Calculated properties

r2SCAN ΔSCF on r2SCAN+rVV10 geometries predicts that a surface Si atom (bonded to 3 Si, and to C of the adsorbate; 0.1 Å below the adsorbate-free surface's top heavy atom) beside reacted CF2 (turned into CHF2 (with H from the slab, on Si)) on hydrogen-passivated Si(111) surface with one H per outermost Si atom (coverage 0.87 per nm²) (remark: other products may be lower) has a binding energy Eb of the silicon 2p3/2 level with respect to the vacuum level of the surface without adsorbates (calibrated to one measured line) of 104.24 eV, a ΔBE(Si 2p3/2) vs. the substrate peak of 0.25 eV, a Si 2p3/2 core-level shift excluding final-state screening, relative to the same line of the substrate of 0.01 eV and a screening component of the substrate-referenced silicon 2p3/2 binding-energy shift of 0.24 eV. r2SCAN+rVV10 predicts that a shorted capacitor of wurtzite GaN (0001) between Si-ended NiSi2(111) electrodes (8 cation planes thick, fluorite-type NiSi2 strained to fit the film, abrupt single-domain model) (remark: not checked against measurements; carriers spilled into the film in r2SCAN+rVV10, so barriers and fields reflect a pinned band edge, not the interface) has a polarisation along the film normal at mid-thickness as a proportion of its bulk value of 102 %. r2SCAN with semicore states gives an O atom (bonded to 2 Ga and 1 Zn at 1.84 to 1.98 Å) in amorphous InGaZnO_x (In/Ga/Zn molar ratio 1/2/1) (defect-free, quenched sample 3) (remark: such values missed their lab check; a learned potential made the glass) a ¹⁷O C_Q of 5.05 MHz. PBEsol at r2SCAN's lattice gives a nearest-neighbor Si_Ga–Oᵢ pair in monoclinic GaInO₄Zn (P2/m) (Ga and Zn ordered in rows, charge -1, C1 symmetry) an interatomic distance d_Si–O from the defect Si, averaged over 4 adjacent O atoms of 1.703 angstrom and a 2nd-shortest O-Si bond distance at the defect site of 1.704 angstrom. r²SCAN predicts that an additional tungsten atom in the amorphous Ni₆₀Nb₄₀ matrix (relaxed from the largest voids, mean over sites) (remark: not checked against measurements; a learned potential made the glass) has a formation energy in the W-rich limit (bulk W reference) of 1.01 eV. harmonic transition-state theory on r2SCAN+rVV10//rev-vdW-DF2 gives the dissociation of SiClN(C(CH₃)(NCH₃))(CH₃)* into Me-amd* and SiCl* on the Si-terminated (011) surface of MnP-type RhSi (axes b < a < c) (Me-amd: N,N'-dimethylacetamidinate) (remark: the same calculation in rev-vdW-DF2 missed its lab check on barriers; a lower minimum than the products' lies just after the saddle) a log10(k_rev/s⁻¹) at 300 °C, per site at unit coverages of 10.3. transition-state theory on r2SCAN+rVV10 predicts that CF3COOH adsorbed on bare Mo(110) (1.12 nm² cell, gas at 10 Pa) has a log10 of the equilibrium site occupancy (fraction of sites) by the intact molecule at 250 °C, neglecting reactions of 0.0. LDA gives wurtzite AlN with Ca on 8.33% of the cation sites and Ti on 8.33% of the cation sites ((0001) film at -3% biaxial strain, one quasi-random Al40Ca4Ti4N48 cell) (remark: the same calculation in r2SCAN+rVV10 missed its lab check) a high-frequency relative permittivity ε∞ perpendicular to c of 5.05 and a high-frequency dielectric constant parallel to the c axis of 5.40. B2GP-PLYP-D3(BJ)//ωB97X-D3(BJ) gives Rh(CO)₃⁻ formation from gaseous Rh(CO)₄ by electron-induced dipolar dissociation with loss of CO⁺ (remark: not checked against measurements) a thermochemical reaction threshold ΔE(0 K) of 12.37 eV. LDA gives an antiparallel bilayer van der Waals heterostructure of SnSe₂ on HfSe₂ switching from the AbC AcB to the AbC BaC state by sliding (sites lettered from the bottom, anions in capitals, strained to a common lattice) (remark: not checked against measurements; the LDA lacks long-range dispersion) an interlayer binding energy (in AbC AcB stacking) of 12.49 meV/Å². CCSD(T)//ωB97X-D3(BJ) predicts that the gas-phase dissociative ionization e⁻ + CH2FCF3 → CF3CHF⁺ + H + 2 e⁻ (parent molecule: 1,1,1,2-tetrafluoroethane) has a thermochemical reaction threshold ΔE(0 K) of 13.96 eV. RPBE//rev-vdW-DF2 gives Al(CH3)2BrCl adsorbed on Al/Sc-terminated Al3Sc(111) (remark: the same calculation in rev-vdW-DF2 missed its lab check) a reaction energy of formation from solid aluminum and the gases HBr, CH₄, HCl and H₂ of -1.47 eV. HSE06 on r2SCAN+rVV10 geometries predicts that magnesium-doped Hf₀.₅Zr₀.₅O₂ in the polar Pca2_1 phase, Mg on 3.12% of cation sites with compensating V_O on 1.56% of O sites ((001) film at -2% biaxial strain, one quasi-random Zr16Hf15MgO63 cell, uniform polarization reversal through the tetragonal structure) (remark: not checked against measurements) has an energy barrier for polarization reversal of 47.5 meV per formula unit. HSE06 on r2SCAN+rVV10 geometries gives an unsupported 6-cation-layer ZrO₂ (001) slab cleaved from the centrosymmetric orthorhombic Pbcn phase (indexed on a 5.0 × 5.6 × 5.2 Å cell, with 1 H2O taken up on each face per 28 Å² cell) (remark: not checked against measurements; the Pbcn crystal isn't quite a minimum; it may have no barrier to the lower form; only metastable) a ΔE vs. bulk m-phase (P21/c) and free H₂O at 0 K of 345.6 meV per cation. r²SCAN predicts that an In atom (with a share of the trapped electrons; neighbours O at 2.13, 2.17 and 2.17 Å; nearest metal Ga at 2.63 Å; 3.52 Å from the defect) at interstitial H (charge -1; as a hydroxyl; nearest metals Zn at 2.6 Å, Ga at 2.6 Å, Ga at 2.7 Å, In at 3.3 Å and In at 3.3 Å) in amorphous InGaZnO_x (In/Ga/Zn molar ratio 1/3/2) (remark: such values missed their lab check, which had only other elements; a learned potential made the glass; metals trap two of the electrons, and in HSE06 such forms are almost never as stable as charge +1) has a QCC C_Q for In-115 of -337 MHz and an electric field gradient asymmetry parameter of 0.76. transition-state theory on optB88-vdW//r2SCAN+rVV10 gives the reaction O-H* + RuO4 → O-RuO3(OH)* at a full inhibitor layer of butyltrihydroxysilane (bound by Si(nBu)(OH)3 + H* → SiC4H11O2* + H2O; 2.8 per nm²), less one molecule per cell, on amorphous SiO2 with 4.1 OH per nm² (1.45 nm² cell, gas at 10 Pa) (remark: not checked against measurements; one patch of a glass that a learned potential made; the product can fall back, so it assumes a further step that takes 1 s; the slab has a lower form; with estimated vibrations) a log₁₀ of the net reaction rate per surface site (s⁻¹) at 150 °C, side reactions ignored of -15.5, a log₁₀ of the net reaction rate per surface site (s⁻¹) at 250 °C, side reactions ignored of -14.9 and a log₁₀ of the net reaction rate per surface site (s⁻¹) at 350 °C, side reactions ignored of -14.4. B2GP-PLYP-D3(BJ)//ωB97X-D3(BJ) predicts that the gas-phase dissociative ionization e⁻ + TeHF → TeH + F⁺ + 2 e⁻ (remark: not checked against measurements) has a thermochemical reaction threshold ΔE(0 K) of 20.68 eV. rev-vdW-DF2 gives CH₃C(O)CC(CH₃)O(a) → CH₃C(C)O(a) + CH₃CO(a) on the iridium (111) surface (remark: this method missed its lab check) an activation energy from the adsorbed reactant of 0.73 eV. HSE06-D3(BJ)//r2SCAN+rVV10 gives H2 adsorbed on amorphous Si3N4 with 4.3 NH2 and 4.3 NH per nm², carrying the product of N-H* + RuCp2 → N-Ru(C5H5)* + CpH (1.16 nm² cell) (remark: not checked against measurements; one patch of a glass that a learned potential made; the reference surface relaxed to a lower form; the slab has a lower form) a molecular adsorption energy, E(surface + molecule) − E(surface) − E(molecule) of -0.11 eV. HSE06 on r2SCAN geometries gives 1/2[11̄0](110) slip in cubic CdTe (F4̄3m) (remark: not checked against measurements) an unstable stacking fault energy γ_usf with in-plane relaxation also allowed of 456 mJ/m². HSE06 on r2SCAN geometries predicts that an O atom (neighbours Ga at 1.82 Å (which has 4 O), Ga at 1.85 Å (3 O), Ga at 2.02 Å (5 O); 2.91 Å from the defect) at an O vacancy (charge +1; the missing O was bonded to 1 In and 2 Ga; nearest metals Ga at 1.7 Å, In at 2.2 Å, Ga at 2.7 Å, In at 3.4 Å and Ga at 3.4 Å) in amorphous In-Ga-Zn oxide (In:Ga:Zn = 1:4:1) (remark: a learned potential made the glass; this form is never the stable one in HSE06) has a l = 0 component of the spin population in the atom's PAW augmentation sphere of 0.008 electrons and an on-site p spin magnetisation within the PAW radius of 0.033 electrons. PBE0-D3(BJ)/SMD//B3LYP-D4 predicts that the Ti-N bond-breaking reaction in wet etching of an oxidized titanium nitride surface (modeled as the cluster Ti(OH)₃-NH₂) by aqueous HF₂⁻ (3 further explicit waters, etchant at 1 mol/L, a path on which the metal first binds the new group) (remark: this method missed its lab check; includes the metal's uptake of water; the metal may hold too few waters) has a ΔG(separated reactants → product complex) at 25 °C of -47.3 kJ mol⁻¹. rev-vdW-DF2 gives SiCl₂ adsorbed on the N-precovered (7.3 nm⁻²), Si-terminated (112) surface of tetragonal MoSi₂ (1.24 nm² cell) (remark: the surface itself rearranges; the layer has a lower arrangement that the search missed; may include a further rebuilding of the surface) a Bader charge on the adsorbate (net) of -0.08 e, a change in surface work function after adsorption of 0.34 eV and a top harmonic vibrational frequency of the adsorbed species of 516 cm^-1. a collision-limit estimate on r2SCAN-D4//PBE0-D3(BJ) gives the gas-phase reaction P(SiMe3)3 → P(SiMe3)2 + SiMe3 (remark: not checked against measurements) an upper bound on log10(k∞/s⁻¹) at 200 °C of -13.3, an upper bound on log10(k∞/s⁻¹) at 300 °C of -7.3 and an upper bound on log10(k∞/s⁻¹) at 400 °C of -3.2. PBEsol ΔSCF on HSE06 geometries predicts that an Al atom (bonded to 5 O at 1.83 to 1.89 Å; 2.6 Å from the defect's centre; 4.9 Å into the amorphous Al2O3 from the interface) at interstitial H (charge +1; 4.1 Å into the amorphous Al2O3 from the interface) in a stack of amorphous In₃GaZn₂O₈ capped with amorphous Al₂O₃ (remark: atoms' shifts narrowly missed their lab check; one small model of the interface; includes a wider rearrangement of the stack; the frozen core made Al's shifts 12% off in test molecules) has an Al 2p core-level shift with respect to the mean binding energy in the interior of a-Al₂O₃ without the defect of 0.56 eV, an Al 2p ΔBE (initial-state part, ref. mean BE inside a-Al₂O₃ without the defect) of 0.55 eV and an Al 2p final-state shift, referenced to the mean peak position in the interior of the pristine amorphous Al₂O₃ of 0.01 eV. one-shot HSE06 on r2SCAN+rVV10 orbitals and geometries gives a free-standing (111) film of 5 cation layers cut from cubic (fluorite, Fm-3m) CeO2 (bare) (remark: not checked against measurements; the k-mesh can miss a band edge) a mean ionization potential (IP) of the top and bottom surfaces of 7.16 eV. r2SCAN+rVV10 predicts that a substrate-free HfO₂ film 6 cation layers thick, cut parallel to the (110) plane of the tetragonal P42/nmc crystal (indexed on a 3.6 × 3.6 × 5.2 Å cell, with 1 × (O added as a peroxide) on each face per 26 Å² cell) (remark: not checked against measurements; it may have no barrier to the lower form; only metastable) has an in-plane surface stress τ in the direction of the 5.04 Å cell vector (positive in tension) of 3.54 N/m, an in-plane surface stress normal to the 5.04 Å lattice vector (positive = tensile) of 5.25 N/m and a magnitude of the surface stress fxy (x along the 5.04 Å cell edge) of 0.07 N/m. ωB97M-V//PBE0-D3(BJ) in PySCF gives the gas-phase reaction Cu(acac)2 → Cu(acac) + acac (acac: acetylacetonate) (remark: not checked against measurements) an enthalpy of reaction at 298 K of 276.9 kJ mol⁻¹. LAK on r2SCAN geometries predicts that an O atom (bonded to 2 Ga and 1 Zn; 3.58 Å from the defect) at interstitial H (charge -1; as H on metal; nearest metals Ga at 1.6 Å, Ga at 2.5 Å, Ga at 2.8 Å, Ga at 3.0 Å and Ga at 3.3 Å) in amorphous GaZnO_x (Ga/Zn = 5/1) (remark: such values missed their lab check; a learned potential made the glass; usually not the lowest form at this charge) has a ¹⁷O C_Q of 5.66 MHz. rev-vdW-DF2 predicts that H atom adsorbed on the Al-terminated Al₃Ta(110) surface (remark: this method missed its lab check) has a ΔE_form, H₂(g) reference of 0.06 eV. RPBE//rev-vdW-DF2 gives the reaction Al(C2H5)(acac)* → Al(acac)* + C2H5* on Al/Co-terminated CoAl(110) (acac: acetylacetonate) (remark: this method puts whole depositions too far uphill; the program warned about an electronic state) a reaction energy E_rxn, non-interacting separate adsorbates of -0.58 eV. rev-vdW-DF2 gives AlH(CH₃)₂F on the mixed aluminum/iridium-terminated IrAl (110) surface (remark: a bond is so stretched that an adsorbate may be little more than its pieces; some starts fell apart, so it may be short-lived) a Bader charge on the adsorbate (net) of 0.07 e, a ΔΦ_ads at an area of 1.02 nm² per adsorbate of -0.35 eV and a top harmonic vibrational frequency of the adsorbed species of 3014 cm^-1.